Simulation summary

## F_O in a-InGaZnO$_{4}$ (cooling rate 270 K/ps), at an O site originally bonded to Zn at 1.93 Å, In at 2.06 Å, In at 2.13 Å
r²SCAN results
remark: a learned potential made the glass; not checked against measurements; one site in one model
reaction energy ΔE for V_O (charge 0) + ½F$_{2}$ → filled site (charge +1) with E$_{F}$ at the conduction band minimum (negative if favourable): -5.15 eV
reaction energy ΔE for V_O (charge +2) + ½F$_{2}$ → filled site (charge +1) with E$_{F}$ at the conduction band minimum (negative if favourable): -4.50 eV